Computed values

According to PET-OMat-S (machine-learned potential), the (100) facet of RuNiSi₂ [Pmn2₁, no. 31] (4.5 Å thick film) has a surface energy of 1.8 J/m2.